Calculated properties

Compound; Case; Method; Remark; dTS(Rh-O), breaking bond [angstrom]; Carbon-oxygen distance in the activated complex (bond being formed) [angstrom]; Rigid-slab imaginary frequency at the first-order saddle point, given as a positive number [cm⁻¹]; Bader charge on the adsorbate in the transition state (net) [e]; Zero-point energy contribution to the forward activation barrier [eV]
reaction Rh(acac)(cod)* + O* → Rh(cod)* + CH3C(O)2CHC(CH3)O* on Rh(111); acac: acetylacetonate, cod: 1,5-cyclooctadiene; rev-vdW-DF2; "the saddle is only one stage's, and another may be higher; DFT didn't follow the whole path"; 2.11; 2.11; 316; -0.82; 0.00